Calculated properties

When O-site F (F_O) (site 1 of 3) in IrS2O8 (space group C2/m, monoclinic) (1 in 24) is calculated with LDA (remark: doubtful: the cells may be in different spin or electronic states, so their differences needn't come from the stated change), the net magnetic moment of the simulation cell (spin only) is 0.321 μB and the highest spin magnetic moment among all atomic sites is 0.219 μB.

When Ge substituting for As in BaMn2PAs (space group I4mm) (1 in 5) is calculated with r2SCAN (remark: doubtful), the net magnetic moment of the simulation cell (spin only) is 31.4 μB.

When a neutral missing vanadium atom (Va_V) in V2MgCl6 (space group C2/m, monoclinic) (27-atom cell) is calculated with MS1 (remark: not the ground state), the net magnetic moment of the simulation cell (spin only) is 13 μB and the highest spin magnetic moment among all atomic sites is 2.586 μB.

We ran B1WC on Mn-site Re (Re_Mn) in MnI4 (space group P-1, triclinic) (1 in 6) and found that its net magnetic moment of the simulation cell (spin only) is 18 μB and its highest spin magnetic moment among all atomic sites is 3.957 μB.

We ran PBEsol on As substituting for Si in FeSi2 (space group P4/mmm) (1 in 16) (remark: doubtful) and found that its net magnetic moment of the simulation cell (spin only) is 0.742 μB.

When a neutral missing Y atom (V_Y) in a sheet of YFBr2 (36-atom cell) is calculated with HSE12s, the net magnetic moment of the simulation cell (spin only) is 1 μB.

When Ca-site Na (Na_Ca) in a sheet of CaFAt (1 in 8) is calculated with HISS (remark: doubtful), the net magnetic moment of the simulation cell (spin only) is 0.500 μB and the highest spin magnetic moment among all atomic sites is 0.061 μB.

When a neutral missing K atom (V_K) in K2PdF6 (potassium hexafluoropalladate(IV)) (space group P-3m1, trigonal) (27-atom cell) is calculated with MGGAC, the net magnetic moment of the simulation cell (spin only) is 1.002 μB and the highest spin magnetic moment among all atomic sites is 0.141 μB.

When a neutral missing N atom (V_N) (next to 1 Al and 5 Sc) in AlSc4N5 (space group I4/m, tetragonal) (30-atom cell) is calculated with PBEsol (remark: doubtful), the net magnetic moment of the simulation cell (spin only) is 0.023 μB and the highest spin magnetic moment among all atomic sites is 0.002 μB.

When O-site As (As_O) in ZnO (zinc oxide) (space group F-43m, cubic) (1 in 16) is calculated with PBEsol, the net magnetic moment of the simulation cell (spin only) is 1 μB and the highest spin magnetic moment among all atomic sites is 0.237 μB.

We ran HSE03 on Ag-site Pb (Pb_Ag) in IrAg2F6 (space group P-31m, trigonal) (8.33% Pb) and found that its net magnetic moment of the simulation cell (spin only) is 5 μB and its highest spin magnetic moment among all atomic sites is 0.514 μB.

When Si-site Cd (Cd_Si) in ringwoodite (magnesium orthosilicate) (25% Cd) is calculated with OFR2, the net magnetic moment of the simulation cell (spin only) is 1.999 μB and the highest spin magnetic moment among all atomic sites is 0.370 μB.

When I-site Te (Te_I) (3-fold site) in Li3Cs2I5 (space group C2/m, monoclinic) (10% Te) is calculated with PBEsol, the net magnetic moment of the simulation cell (spin only) is 1 μB and the highest spin magnetic moment among all atomic sites is 0.427 μB.

When Se-site Sb (Sb_Se) in CuNa4KO2Se (space group P4/mmm, tetragonal) (1 in 4) is calculated with r2SCAN, the net magnetic moment of the simulation cell (spin only) is 1 μB and the highest spin magnetic moment among all atomic sites is 0.286 μB.

When P-site Ge (Ge_P) in Al4PAs3 (space group I-42m, tetragonal) (1 in 5) is calculated with r2SCAN+rVV10 (remark: doubtful: the moment doesn't fit the electron count, so bands are partly filled on this k-mesh), the net magnetic moment of the simulation cell (spin only) is 0.547 μB and the highest spin magnetic moment among all atomic sites is 0.076 μB.

We ran LDA on Na-site Mg (Mg_Na) in Ba2LiNaH6 (space group P4/mmm, tetragonal) (1 in 4) (remark: doubtful) and found that its net magnetic moment of the simulation cell (spin only) is 0.242 μB and its highest spin magnetic moment among all atomic sites is 0.004 μB.

We ran WC on Ge-site Cu (Cu_Ge) in scheelite-type hafnium germanate (1 in 4) and found that its net magnetic moment of the simulation cell (spin only) is 1 μB and its highest spin magnetic moment among all atomic sites is 0.296 μB.

When a neutral Y-on-Tl antisite defect (Y_Tl) (site 1 of 2) in GaTl2YI6 (space group R3, rhombohedral) (30-atom cell) is calculated with r2SCAN, the net magnetic moment of the simulation cell (spin only) is 2 μB and the highest spin magnetic moment among all atomic sites is 0.411 μB.

We ran PBEsol on Sn substituting for V in NaCaVO4 (space group Cmcm) (1 in 4) (remark: doubtful: two programs disagree under PBEsol) and found that its net magnetic moment of the simulation cell (spin only) is 1 μB and its highest spin magnetic moment among all atomic sites is 0.286 μB.

We ran PBEsol+U+SOC on Sn-site vanadium in SnAg2BeS4 (space group I-4, tetragonal) (1 in 4) and found that its net magnetic moment of the simulation cell (spin only) is 1.002 μB, its highest spin magnetic moment among all atomic sites is 1.276 μB and its maximum magnitude of the site-projected orbital moment is 0.031 μB.

When Y-site Cd (Cd_Y) in YBaF5 (space group C2/c, monoclinic) (1 in 4) is calculated with PBEsol, the net magnetic moment of the simulation cell (spin only) is 1 μB and the highest spin magnetic moment among all atomic sites is 0.133 μB.

We ran r2SCAN on Li-site Cd (Cd_Li) in LiIO3 (lithium iodate) (space group P3, trigonal) (1 in 6) and found that its net magnetic moment of the simulation cell (spin only) is 0.901 μB and its highest spin magnetic moment among all atomic sites is 0.055 μB.

We ran r2SCAN on Cd-site Sb (Sb_Cd) in stannite copper cadmium germanium selenide (space group I-42m, tetragonal) (1 in 5) and found that its net magnetic moment of the simulation cell (spin only) is 1 μB and its highest spin magnetic moment among all atomic sites is 0.266 μB.

We ran PBEsol on Ni substituting for Pt in CoPt3 (space group Pm-3m) (1 in 24) (remark: doubtful) and found that its net magnetic moment of the simulation cell (spin only) is 22.38 μB.

We ran MS-B86bl on a neutral H interstitial (H_i) in RuK2Br6 (space group C2/m, monoclinic) (36-atom cell) and found that its net magnetic moment of the simulation cell (spin only) is 7 μB and its highest spin magnetic moment among all atomic sites is 1.481 μB.

We ran PBEsol on Ag-site Y (Y_Ag) in chalcopyrite silver aluminum sulfide (1 in 10) (remark: doubtful: the moment doesn't fit the electron count, so bands are partly filled on this k-mesh) and found that its net magnetic moment of the simulation cell (spin only) is 1.239 μB and its highest spin magnetic moment among all atomic sites is 0.307 μB.

When Sn-site Zr (Zr_Sn) in rock-salt tin telluride (space group Fm-3m, cubic) (1 in 16) is calculated with r2SCAN (remark: doubtful: the moment doesn't fit the electron count, so bands are partly filled on this k-mesh), the net magnetic moment of the simulation cell (spin only) is 1.361 μB and the highest spin magnetic moment among all atomic sites is 0.788 μB.

When O-site Se (Se_O) (5-fold site) in perovskite VYO3 (space group Pnma, orthorhombic) (1 in 24) is calculated with r2SCAN+rVV10, the net magnetic moment of the simulation cell (spin only) is 16 μB and the highest spin magnetic moment among all atomic sites is 1.632 μB.

When a neutral missing P atom (V_P) in Al2SrP2 (space group P6_3/mmc, hexagonal) (40-atom cell) is calculated with MVS (remark: doubtful: the moment doesn't fit the electron count, so bands are partly filled on this k-mesh), the net magnetic moment of the simulation cell (spin only) is 0.556 μB and the highest spin magnetic moment among all atomic sites is 0.025 μB.

We ran r2SCAN on a neutral missing Sc atom (V_Sc) in AlScMgO4 (space group Imma, orthorhombic) (28-atom cell) and found that its net magnetic moment of the simulation cell (spin only) is 2.999 μB and its highest spin magnetic moment among all atomic sites is 0.614 μB.

When Al-site Ni (Ni_Al) in beta-aluminum titanate (space group Cmcm, orthorhombic) (25% Ni) is calculated with MS1, the net magnetic moment of the simulation cell (spin only) is 1 μB and the highest spin magnetic moment among all atomic sites is 0.881 μB.

When Hf-site Y (Y_Hf) in Nb3HfO6 (space group R-3, rhombohedral) (1 in 4) is calculated with DD-RSH-CAM (remark: doubtful), the net magnetic moment of the simulation cell (spin only) is 1 μB.